DFT results

Calculations on the (111) face of diamond-cubic germanium (10.0-Å-thick slab passivated with hydrogen) with GGA-PBE yield a nucleus-to-nucleus film thickness excluding hydrogen atoms of 7.367 Å and a d_min (non-H atoms only) of 2.482 Å.
With GGA-PBEsol, we obtain for the (10-10) surface of 4H-SiC in P63mc (8.0 Å film, hydrogen-capped) a nucleus-to-nucleus film thickness excluding hydrogen atoms of 7.074 Å and a d_min (non-H atoms only) of 1.874 Å.